Computed values

r2SCAN+rVV10 gives RbCuThS3 (#63) an a-axis hole effective mass of 0.95 m_0, an effective mass of holes in the c direction of 3.4 m_0 and a m*_h,b of 17 m_0.
r2SCAN gives K2NaCo(CN)6 (#14) a valence-band hole effective mass at an angle of 2° to the reciprocal axis c* of 9.7 m_0 and a m_h* perpendicular to that direction of 14 m_0.
r2SCAN+rVV10 predicts that Cs2RbNbTe4 (I-42m) has a basal-plane hole effective mass of 1.1 m_0 and an effective mass of holes in the c direction of 1.3 m_0.
r2SCAN+rVV10 predicts that C11H14Cl2O (#4) has a hole effective mass at 4° from [101] of 5.6 m_0 and a m*_h,b of 28 m_0.
r2SCAN+rVV10 gives Cs4Re6S13 (#15) a valence-band hole effective mass at an angle of 3° to the reciprocal axis c* of 1.0 m_0, a hole effective mass m_h* at 3° from [100] of 2.0 m_0 and a m*_h,b of 20 m_0.
r2SCAN+U predicts that NaLiMoCl6 (#163) has a basal-plane hole effective mass of 2.6 m_0 and an effective mass of holes in the c direction of 3.2 m_0.
r2SCAN+U gives Li2FeGeO4 (Pmn21) a m*_h,b of 24 m_0.
r2SCAN+rVV10 predicts that C5H22B11NSn (#2) has a hole effective mass m_h* at 24° from [100] of 15 m_0, a hole effective mass at 11° from [11−1] of 29 m_0 and a hole effective mass at 20° from [1−1−1] of 38 m_0.
r2SCAN+rVV10 gives Li2CdSnBr6 (#146) a basal-plane hole effective mass of 2.3 m_0 and an effective mass of holes in the c direction of 4.1 m_0.
r2SCAN+U+rVV10 predicts that Sn2MoF8 (#2) has a hole effective mass at 14° from [10−1] of 2.2 m_0, a hole effective mass at 21° from [01−1] of 4.3 m_0 and a hole effective mass at 14° from [111] of 15 m_0.
r2SCAN+U gives GaCrF5 (C2/c) an effective mass of holes in the c direction of 34 m_0 and a m*_h,b of 46 m_0.
r2SCAN gives BiVO4 (#15) a hole effective mass along [101] of 1.3 m_0, a m*_h,b of 1.5 m_0 and a hole effective mass along [10−1] of 2.1 m_0.
r2SCAN+rVV10 gives C10H8Cl2Cu2N2 (#14) an a-axis hole effective mass of 6.0 m_0 and a m*_h,b of 49 m_0.
r2SCAN predicts that Li4CuNpO6 (#5) has a m*_h,b of 6.2 m_0, an effective hole mass along a direction tilted 5° from the normal to the b–c plane of 20 m_0 and a hole band mass in a direction inclined at 5° to [001] of 46 m_0.
r2SCAN gives Rb2Zn(H2P2O7)2·2H2O (P-1) a hole band mass in a direction inclined at 2° to [001] of 7.5 m_0 and a hole effective mass m_h* at 10° from the b* axis of 12 m_0.
r2SCAN+rVV10 predicts that C10H13N2O7Re (#2) has a hole effective mass m_h* at 5° from [100] of 5.2 m_0 and a valence-band hole effective mass at an angle of 5° to the reciprocal axis c* of 28 m_0.